DFT results

Task: estimate the transition-state theory on rev-vdW-DF2//r2SCAN+rVV10 result for the reaction HfCl4 → HfCl3* + Cl* at a full inhibitor layer of aniline (bound by aniline + OH* → C6H6N* + H2O; 4.2 per nm²), less one molecule per cell, on Cu₂O(100) surface bearing 5.6 bridging OH groups per nm², representing the native oxide of copper (1.43 nm² supercell, gas pressure 10 Pa) (remark: not checked against measurements; a lower path may exist; from a constrained structure, not a true saddle; the top may be a constrained point on the way into the layer; with estimated vibrations).
Answer: Arrhenius activation energy of the reaction from the adsorbed state (250 °C) 0.64 eV, log10 of the rate constant of the reaction from the adsorbed state in s⁻¹ (250 °C) 7.3, log10 of the reverse rate constant in s⁻¹ (250 °C) 1.6 and log10 of the forward rate per site in s⁻¹, ignoring the reverse reaction (250 °C) 3.0

Task: estimate the DFT (PBEsol) result for GaN in the wurtzite structure ((0001) film, -2% epitaxial strain) (remark: not checked against measurements).
Answer: longitudinal sound speed along c at open circuit 8.24 km/s

Q: What does HSE06 on r2SCAN geometries give for an In atom (bonded to 6 O at 2.11 to 2.26 Å) in amorphous In-Zn-O with In:Zn = 2:1 (quenched structure 2, no defects) (remark: such values missed their lab check, which had only other elements; a learned potential made the glass)?
A: The quadrupole coupling C_Q of ¹¹⁵In is 167 MHz.

Task: estimate the r2SCAN with semicore states result for a Ga atom (bonded to 5 O at 1.84 to 2.11 Å) in amorphous In-Ga-Zn-O (In:Ga:Zn = 1:3:2) (quenched structure 2, no defects) (remark: such values missed their lab check; a learned potential made the glass; the sign means little, as η is near 1).
Answer: quadrupole coupling C_Q of ⁷¹Ga -19.0 MHz

Q: What does r2SCAN + a Boltzmann size-effect model give for A15 Mo₃Si (single-crystalline, (110) top surface, I ∥ [001], specularity parameter p = 0 at all surfaces) (remark: not checked against measurements; its bulk resistivity comes from a calculation that missed its lab check)?
A: The thin-film resistivity at 295 K (5 nm thick) is 22.5 μΩ cm, the thin-film resistivity at 295 K (10 nm thick) is 17.8 μΩ cm and the thin-film resistivity at 295 K (20 nm thick) is 15.3 μΩ cm.

Q: What does RPBE//rev-vdW-DF2 give for the reaction Co(CH2CHCH2)* + O* → Co(CH2CHCH)* + OH* on Co(0001)?
A: The activation barrier from the separately adsorbed reactants is 1.12 eV.

Task: estimate the HSE06+D3(BJ)//r2SCAN+rVV10 result for cluster of 4 Pt atoms on freestanding single-layer MoS₂ with one S vacancy per 16 top-layer S sites (most stable cluster geometry obtained, surface reaction not included) (remark: the same calculation in r2SCAN+rVV10 missed its lab check).
Answer: binding energy per atom against free atoms (positive if bound) 4.38 eV

Q: What does HSE06 ΔSCF on r2SCAN+rVV10 geometries give for a C atom (bonded to 3 H and N; C-N 1.48 Å; one of 5 alike) of intact adsorbed HfCp(NMe2)3 on clean (100) surface of silicon with p(2×2) ordering of buckled dimers (adsorbed at an areal density of 0.85/nm²) (remark: not checked against measurements; partly dissociated, with a bond stretched by over 18%)?
A: The core-level C 1s binding-energy shift (relative to C bonded to 3 H and N in gaseous HfCp(NMe2)3) is 0.41 eV.

Q: What does r2SCAN+rVV10 give for polar Pca2₁ Hf₀.₅Zr₀.₅O₂ containing Ga on 6.25% of cation sites together with compensating O-site vacancies on 1.56% of O sites (uniform switching with polar-spacer interchange, (001) film, ε_biax = -2%, one quasirandom Hf₁₅Zr₁₅Ga₂O₆₃ cell)?
A: The volume per cation site (at the transition state) is 32.43 Å³ and the theoretical band gap (at the transition state) is 4.06 eV.

Q: What does rev-vdW-DF2 give for CH3N adsorbed on Ni(111)?
A: The shortest bond from adsorbate N to surface Ni is 1.83 Å, the C-H bond length within the adsorbate is 1.10 Å and the C-N bond length within the adsorbate is 1.46 Å.

Q: What does ωB97M-V//r2SCAN+rVV10 give for Pt(MeCp)Me3 adsorbed on Ge(100)-(2×1), with one H on each dimer atom (undissociated, 0.78 molecules/nm²) (remark: not checked against measurements)?
A: The adsorption energy (negative if bound) is -0.67 eV.

Task: estimate the r2SCAN ΔSCF on r2SCAN+rVV10 geometries result for an F atom (bonded to Al of the surface) of the adsorbed product of the step MoF6 → MoF5* + F* on bare, unpassivated (0001) surface of the α polymorph of Al₂O₃ (adsorbed at an areal density of 0.73/nm²) (remark: not checked against measurements; the product may have lower forms).
Answer: core-level F 1s binding-energy shift (relative to F bonded to Mo in gaseous MoF6) -4.14 eV, initial-state part of the F 1s shift (relative to F bonded to Mo in gaseous MoF6) -4.45 eV and final-state (screening) part of the F 1s shift (relative to F bonded to Mo in gaseous MoF6) 0.31 eV